DFT results

crystal & case & theory & remark & result \\
\hline
atomic N on the Ni/Si-terminated NiSi(010) surface & axes b < a < c, 1.7 N atoms/nm², most stable site & rev-vdW-DF2 & - & vertical position of N above the clean surface's outermost atoms 0.49 Å; N–Si nearest-neighbour distance 1.75 Å; N–Ni nearest-neighbour distance 2.02 Å; atoms-in-molecules (AIM) charge of nitrogen -1.82 e \\
nitrogen atom adsorbed on the Si termination of NbSi$_2$(10$\bar{1}$2) & 9.8 N/nm² adlayer (10 per cell), weakest-bound atom in its most stable position, in the presence of the other adatoms & rev-vdW-DF2 & the layer reconstructs the surface, and other reconstructions may be lower & vertical position of N above the clean surface's outermost atoms 1.13 Å; N–Si nearest-neighbour distance 1.72 Å; N–Nb nearest-neighbour distance 2.24 Å; nearest-neighbor N–N distance between this atom and the rest of the layer 2.80 Å; atoms-in-molecules (AIM) charge of nitrogen -2.02 e \\
atomic N on the Si/Ti-terminated Ti5Si3(0001) surface & the most weakly bound atom of an adsorbed layer of 4.2 N atoms/nm² (2 per cell), with the others left on the surface, most stable site & rev-vdW-DF2 & metastable, as a structure with one of the layer's atoms under the surface lies lower & vertical position of N above the clean surface's outermost atoms 0.32 Å; N–Si nearest-neighbour distance 1.72 Å; N–Ti nearest-neighbour distance 1.88 Å; nearest-neighbor N–N distance between this atom and the rest of the layer 3.43 Å; atoms-in-molecules (AIM) charge of nitrogen -1.72 e \\
atomic N on the Mo(321) stepped surface & 5.4 N/nm² adlayer (3 per cell), weakest-bound atom in its most stable position, in the presence of the other adatoms & rev-vdW-DF2 & - & vertical position of N above the clean surface's outermost atoms 0.55 Å; N–Mo nearest-neighbour distance 1.95 Å; nearest-neighbor N–N distance between this atom and the rest of the layer 3.69 Å; atoms-in-molecules (AIM) charge of nitrogen -1.18 e \\